Simulation summary

[r2SCAN meta-GGA] monoclinic HfO₂ [P2₁/c, No. 14], pair made of an interstitial hydrogen atom and substitutional zirconium on the hafnium site, charge +1, C1 symmetry, atom: the defect's H, with 1 O and 1 Hf as neighbours: ∠O–H–Hf = 68 degrees, d(H···O) to the closest acceptor that O–H points towards = 1.93 Å, R(O···O) to the nearest acceptor faced by the O–H group = 2.6 Å, θ(O-H...O) to the closest acceptor in front of the O-H bond = 124 degrees
[r2SCAN meta-GGA] HfSiO₄ [I4₁/amd, No. 141], interstitial hydrogen atom, charge +1, C1 symmetry, atom: the defect's H, with 1 O and 1 Hf as neighbours: ∠O–H–Hf = 64 degrees, d(H···O) to the closest acceptor that O–H points towards = 1.89 Å, R(O···O) to the nearest acceptor faced by the O–H group = 2.86 Å, θ(O-H...O) to the closest acceptor in front of the O-H bond = 166 degrees